Simulation summary

CoSnP2O8 [P2_1/m] / Boltzmann equation in r2SCAN+U / relative contribution of phonon coherences to the lattice thermal conductivity at 300 K (BTE, r2SCAN+U) 4.32 % / average frequency-normalised phonon broadening at 300 K from r2SCAN+U Boltzmann transport calculations 1.60 %
InFe3Si2 [P6/mmm] / r²SCAN / theoretical energy gap 0.0 eV
AlAsO4 [P3121], (01-12) surface / r²SCAN / specific surface energy 0.9 J m⁻²
CuHfSi [Pnma], (001) surface plane / r²SCAN / work function 4.6 eV
Ir5La7 [C2/m] / r²SCAN / magnetic moment per atom 0.0 μ_B/atom
Ta2Sn [I4/mmm] / r²SCAN / energy width of the hyperbolic regime 0.00 eV / chroma C* 3 / L* 77 / a* 0.00 / b* value 3 / smallest principal plasma frequency ħω_p 4.22 eV
SrCu3Si2 [P6/mmm] / r²SCAN / mass density 5.77 g/cm3 / energy above the lowest-energy combination of other phases 184 meV per atom / crystal binding energy relative to isolated atoms 3.95 eV atom⁻¹ / D(EF) 0.36 per eV per atom
zircon-type scandium arsenate / r²SCAN / shear modulus μ 77 GPa / Young's modulus E 199 GPa
RuScSi [Pnma] / PBEsol / compression modulus 164 GPa
CdAsP [C2] / r2SCAN+rVV10 / r2SCAN phonon thermal conductivity in the a direction at 300 K from Boltzmann transport theory 5.38 W/(m·K) / BTE-calculated b-direction phonon thermal conductivity κph at 300 K in r2SCAN 3.34 W/(m·K) / phonon thermal conductivity along the c axis at 300 K from r2SCAN Boltzmann transport calculations 3.81 W/(m·K) / phonon mean-free-path at a normalised accumulated thermal conductivity of 0.5 at 300 K (Peierls–Boltzmann equation, r²SCAN) 71.4 nm / r2SCAN-BTE orientationally averaged lattice thermal conductivity at 300 K in the isotopically pure limit 4.05 W/(m·K) / four-phonon scattering rate of heat-carrying phonons normalized to their total rate at 300 K (Boltzmann equation, r2SCAN functional) 9.0 %
ZrSiO4 [I41/amd] / G0W0 with the Bethe-Salpeter equation (from r2SCAN) / energy of the lowest-lying direct excitonic state at the G₀W₀+BSE level 6.56 eV / theoretical binding energy of the exciton associated with the optical gap 1.07 eV
BeCu2GeTe4 [I-4] / HSE06+D3 / volume 24 A^3/atom
HfMg2O4 [C2/m] / r²SCAN / LTC in the direction of easiest heat flow at 300 K from the phonon Boltzmann equation at the r2SCAN level 17.30 W/(m·K)
CuSrF4 [I4/mcm] / HSE06 / phonon MFP at 50% of cumulative κL at 300 K from the HSE06 Boltzmann transport equation 26.8 nm / fraction of the scattering of heat-carrying phonons arising from four-phonon (4ph) processes in an HSE06 Boltzmann transport calculation at 300 K 12.5 % / ratio of polycrystalline to single-crystal lattice thermal conductivity for 50 nm grains at 300 K in HSE06 64 %
Ga2Fe8Si [C2/m], (10-1) surface plane / r²SCAN / work function 4.2 eV
Cs3SCl [Pnma], (101) surface plane / r²SCAN / specific surface energy 0.2 J m⁻²